First-principles data

HISS gives a C DB with three Si nearest neighbours near the interface of SiO2/4H-SiC, polar faces (0.8 Å into the 4H-SiC from interface 2, the C face, (000-1), of 4H-SiC against SiO2, total charge -1, reaction: C-H + H in a bond of the channel → bare C + H2) (remark: one path at one site in one model; the bonds that change differ from those named; an end point may not be fully relaxed; more than one step, with one saddle converged; the same calculation in HSE06 missed its lab check) an energy of the transition state relative to the neutral dangling bond alone, H2 in the gas and an electron at the conduction edge of 4H-SiC of 1.61 eV.